Within BLYP, Ti substituting for Ge (site 2 of 2) in 4H-Ge (P63/mmc) (1 in 32) (remark: doubtful: it includes the strain energy of another functional's geometry) is found to have a substitutional energy of 0.83 eV.
Within r2SCAN+SOC, a neutral Ru monovacancy in orthorhombic Ru2W2NbTa3 (Pmm2) (32-atom cell, from the pure elements) (remark: doubtful: it includes the strain energy of another functional's geometry) is found to have a formation energy E_f of 2.74 eV.
Within PBEsol, a (010) slab of orthorhombic YAsS (Pnma) (3.8 Å film) is found to have an avg. NN distance rNN of 2.584 angstrom, a film thickness (nucleus to nucleus) of 3.058 angstrom and a shortest interatomic distance of 2.568 angstrom.
The (001) surface of Ca2WO5 (C2) (21.5 Å film) was studied in HSE06, where its electron affinity (EA) equals 1.23 eV.
Within r2SCAN+SOC, rhombohedral Sn3WS4Se4 (R3m) is found to have a DOS within ~0.4 eV of EF of 0.400 states/eV per atom.
Within LDA, Au substituting for Cu in MnCuGa (P63/mmc) (1 in 12) is found to have a DOS within ~0.4 eV of EF of 0.660 states/eV per atom, a spin polarization around the Fermi energy of -32.84 %, a net spin magnetisation per cell of 31.64 μ_B and a largest local spin magnetic moment μ_spin of 2.677 μ_B.
Neutral interstitial Mg in triclinic Fe2MgP2O8 (P1) (26-atom cell) was studied in WC, where its computed energy of the lowest unoccupied state relative to the highest occupied state equals 0.067 eV.
Within HSE06, a (111) slab of cubic Ti3Te (Pm-3m) (11.8 Å film) is found to have an E_vac − EF of 3.86 eV.
Within HSE06, a (10-10) slab of hexagonal tantalum arsenide (TaAs) (P63/mmc) (11.6 Å film) is found to have a computed E_gap of 0.00 eV.
A Pb-for-In substitution (next to 2 In and 8 Sb) in tetragonal In6AsSb5 (P4mm) (1 in 12) was studied in HSE03, where its DOS within ~0.4 eV of EF equals 0.307 states/eV per atom.
Within r2SCAN+SOC, a (110) slab of orthorhombic Pt2YGe (Pnma) (7.6 Å film) is found to have a DOS within ~0.2 eV of EF of 0.438 states/eV per atom.
Within vdW-DF-cx, orthorhombic AgLiCs2BrCl3 (Pmm2) (remark: doubtful: it includes the strain energy of another functional's geometry) is found to have a ΔEf of -1.80 eV per atom.
Within rev-vdW-DF2, a (100) slab of tetragonal SnZnTi2 (I4/mmm) (8.0 Å film) is found to have a DOS within ~0.2 eV of EF of 1.066 states/eV per atom.
A neutral As monovacancy in orthorhombic SrAs (Immm) (32-atom cell, Sr-rich) was studied in TPSS (remark: doubtful: it includes the strain energy of another functional's geometry), where its formation energy E_f equals -0.46 eV.
An As-for-Sb substitution in ullmannite (nickel antimony sulfide) (1 in 8) was studied in LDA, where its DOS within ~0.4 eV of EF equals 0.485 states/eV per atom.
Within HSE06, the (110) surface of Hf5Rh4Zn (P4/mmm) (9.3 Å film) is found to have a computed E_gap of 0.00 eV.
Within HISS, Na substituting for Li in LiSr2CuO4 (P4/mmm) (1 in 4) is found to have a computed width of the largest electronic gap close to EF of 2.484 eV and a computed energy of the lowest unoccupied state relative to the highest occupied state of 2.484 eV.
Within OFR2, an I-for-Te substitution in hexagonal Sc2TeSe (P63/mmc) (1 in 8) (remark: doubtful: it includes the strain energy of another functional's geometry) is found to have a substitutional energy of 1.00 eV.
rhombohedral Ga6PtHf (R-3m) was studied in r²SCAN, where its DOS within ~0.4 eV of EF equals 0.286 states/eV per atom.
A neutral Zr vacancy (13-fold site) in Zr6CoSn2 (P-62m) (27-atom cell) was studied in HSE06, where its DOS within ~0.4 eV of EF equals 0.691 states/eV per atom.
A neutral In monovacancy (next to 4 P) in orthorhombic Ga3In5P6Sb2 (Fmm2) (32-atom cell, from the pure elements) was studied in HSE06 (remark: doubtful: it includes the strain energy of another functional's geometry), where its formation energy E_f equals 4.95 eV.
Sb substituting for P (site 3 of 3) in La2Ni4GeP3 (Cmm2) (1 in 9) was studied in r2SCAN+SOC, where its DOS within ~0.4 eV of EF equals 0.464 states/eV per atom.
tetragonal SnCoLa5 (P4/mmm) was studied in r²SCAN, where its atomic volume equals 29.6 Å^3/atom.
cubic Al2RuTi (F-43m) was studied in HSE06, where its computed E_gap equals 0.89 eV.
Within r2SCAN+SOC, Hf2InN (R3m) is found to have a DOS within ~0.2 eV of EF of 0.357 states/eV per atom and an average band velocity magnitude at EF of 4.946 10⁵ m/s.
Within r²SCAN, cubic GaCoIrSc (F-43m) is found to have a computed E_gap of 0.00 eV.
Within HSEsol, MoAl (Fd-3m) (remark: doubtful) is found to have an average band velocity magnitude at EF of 5.769 10⁵ m/s.
Within r²SCAN, a W-for-Mn substitution in cubic SnCo2Mn (Fm-3m) (1 in 8) is found to have an a of 5.975 angstrom, an average nearest-neighbor distance at the 8-coordinate dopant site of 2.537 angstrom and a volumetric strain based on volume per atom of 1.252 %.
An O-for-N substitution in trigonal SnSc3CN (P-3m1) (1 in 6) was studied in LDA, where its DOS within ~0.4 eV of EF equals 0.350 states/eV per atom.
Within LAK, monoclinic GaAlSSe2 (Cc) is found to have an atomic volume of 25.1 Å^3/atom.
Within HSEsol, a neutral C monovacancy (site 3 of 3) in monoclinic Nb3Ti5C4 (Cm) (24-atom cell) is found to have a DOS within ~0.4 eV of EF of 0.468 states/eV per atom.
Within HSE12s, a N-for-O substitution (4-fold site) in perovskite TiYO3 (Pnma) (1 in 24) is found to have a computed width of the largest electronic gap close to EF of 1.866 eV, a computed energy of the lowest unoccupied state relative to the highest occupied state of 1.540 eV, a net spin magnetisation per cell of 7 μ_B and a largest local spin magnetic moment μ_spin of 0.754 μ_B. When undoped TiYO3 (orthorhombic perovskite, Pnma) is measured, the band gap is 1.0 eV (Mott gap).